First-principles data

Task: estimate the r2SCAN result for Zn2Cd2S3Se (P4/mmm).
Answer: D_calc 5.761 g/cc, mean nearest-neighbour distance 2.665 Å, lattice parameter a 5.331 Å, c-axis lattice parameter 5.383 Å and mean distance d_avg of the 6 nearest atoms from the Zn site 2.674 Å

Q: What does r2SCAN give for Co8Nb (I4/mmm)?
A: The D_calc is 9.067 g/cc, the mean nearest-neighbour distance is 2.431 Å, the lattice parameter a is 7.588 Å, the c-axis lattice parameter is 3.590 Å and the mean distance d_avg of the 12 nearest atoms from the Nb site is 2.593 Å.

Task: estimate the HSE06 result for YKCs2Br6 (P4/mmm) (ordered P4/mmm structure with 67% unlike-atom pairs).
Answer: D_calc 3.470 g/cc and mean nearest-neighbour distance 3.093 Å

Q: What does r2SCAN give for Hf2IrRhMn2Ga2 (P-4m2)?
A: The D_calc is 11.85 g/cc, the mean nearest-neighbour distance is 2.734 Å, the lattice parameter a is 4.470 Å, the c-axis lattice parameter is 6.322 Å and the mean distance d_avg of the 8 nearest atoms from the Mn site is 2.738 Å.

Task: estimate the r2SCAN+D3(BJ) result for W3MoTe8 (P-1).
Answer: D_calc 8.866 g/cc, mean nearest-neighbour distance 2.739 Å, lattice parameter a 6.996 Å, b lattice parameter 7.189 Å and c-axis lattice parameter 14.65 Å

Task: estimate the PBEsol result for Ni3Pt4Pd2Fe3 (P2/m).
Answer: D_calc 14.11 g/cc, mean nearest-neighbour distance 2.618 Å, lattice parameter a 5.257 Å, b lattice parameter 3.807 Å, c-axis lattice parameter 8.177 Å and β angle of the conventional unit cell 106.0 °

Task: estimate the PBEsol result for Lu2NO (R-3m).
Answer: D_calc 12.35 g/cc, mean nearest-neighbour distance 2.322 Å, lattice parameter a 3.302 Å, c-axis lattice parameter 16.23 Å and mean distance d_avg of the 6 nearest atoms from the Lu site 2.338 Å

Task: estimate the PBEsol result for GaZnRu2 (I4/mmm).
Answer: D_calc 10.18 g/cc, mean nearest-neighbour distance 2.567 Å, lattice parameter a 3.628 Å, c-axis lattice parameter 16.73 Å and mean distance d_avg of the 12 nearest atoms from the Ru site 2.685 Å

Task: estimate the r2SCAN+D3(BJ) result for C4H6As10 (P21/c).
Answer: D_calc 3.820 g/cc, mean nearest-neighbour distance 1.687 Å, lattice parameter a 3.991 Å, b lattice parameter 15.59 Å, c-axis lattice parameter 11.25 Å and β angle of the conventional unit cell 93.85 °

Task: estimate the r2SCAN result for wurtzite InSb (at 1 GPa).
Answer: D_calc 5.697 g/cc, mean nearest-neighbour distance 2.817 Å and shortest distance between indium and a neighbouring atom 2.817 Å
When InSb (F-43m) at ambient pressure is measured, the density is 5.77 g/cm³ (300 K).

Task: estimate the r2SCAN result for PbMg4SSe4 (R3m).
Answer: D_calc 5.032 g/cc, mean nearest-neighbour distance 2.748 Å, lattice parameter a 3.907 Å, c-axis lattice parameter 48.85 Å and mean distance d_avg of the 6 nearest atoms from the Mg site 2.725 Å

Task: estimate the rVV10 result for C4H3ClN2 (P21/c).
Answer: D_calc 1.670 g/cc, mean nearest-neighbour distance 1.238 Å, lattice parameter a 6.039 Å, b lattice parameter 11.96 Å, c-axis lattice parameter 6.989 Å and β angle of the conventional unit cell 115.5 °

Q: What does r2SCAN give for NiFe3S6 (R-3) (remark: doubtful)?
A: The D_calc is 4.312 g/cc, the mean nearest-neighbour distance is 2.288 Å, the lattice parameter a is 5.816 Å, the c-axis lattice parameter is 16.51 Å and the mean distance d_avg of the 6 nearest atoms from the Fe site is 2.333 Å.

Q: What does PBEsol give for Ta2C (Pnma)?
A: The D_calc is 15.21 g/cc, the mean nearest-neighbour distance is 2.165 Å, the lattice parameter a is 10.85 Å, the b lattice parameter is 3.059 Å, the c-axis lattice parameter is 4.921 Å and the mean distance d_avg of the 3 nearest atoms from the Ta site is 2.177 Å.
As measured, Ta2C (hexagonal) has a density of 15 g/cm³ (theoretical (fully dense)).

Q: What does r2SCAN give for CdLiRb2F6 (Fm-3m) (+0.5% (001) biaxial strain)?
A: The D_calc is 4.515 g/cc, the mean nearest-neighbour distance is 2.242 Å, the shortest center-to-vertex distance in the Rb coordination polyhedron is 2.969 Å, the largest Rb–ligand distance in the first coordination shell is 2.984 Å and the strain along the (001) plane normal is -0.485 %.

Q: What does HSE06 give for RbGeCl3 (Cmcm)?
A: The D_calc is 3.096 g/cc, the mean nearest-neighbour distance is 2.813 Å, the lattice parameter a is 4.034 Å, the b lattice parameter is 13.74 Å, the c-axis lattice parameter is 10.23 Å and the shortest distance between rubidium and a neighbouring atom is 3.320 Å.